Calculated properties

| Compound | Space group | Case | Functional | Remark | Formation energy [eV] |
|---|---|---|---|---|---|
| MoNi4Pt | F-43m, cubic | neutral Ni monovacancy (V_Ni), 24-atom cell, from the pure elements | MS0 | doubtful: it includes the strain energy of another functional's geometry | 0.85 |
| C4MoSi2Ti5 | P3m1, trigonal | neutral Ti antisite on the Mo site (Ti_Mo), 48-atom cell, from the pure elements | SevenNet-l3i5 (machine-learned potential) | - | -1.57 |
| C5MoTi2Zr2 | R3m, rhombohedral | neutral Zr antisite on the Mo site (Zr_Mo), 40-atom cell, from the pure elements | DFT-PBEsol | - | -1.58 |
| Ag2NiZn5 | I4/mmm, tetragonal | neutral Ni monovacancy (V_Ni), 32-atom cell, from the pure elements | DFT-PBEsol | - | 0.93 |